Formula, Symmetry, Method, Remark, Result
Cd₄Te₃Se, "P4̄3m, no. 215", r2SCAN+rVV10, -, energy above hull 11 meV/atom; cohesive energy 2.50 eV/atom; density 5.74 g/cm³; formation energy with spin-orbit coupling -0.552 eV/atom
C₈H₇NdO₉, "P1̄, no. 2", r2SCAN+rVV10, 4f levels left out, energy above hull 126 meV/atom; density 2.74 g/cm³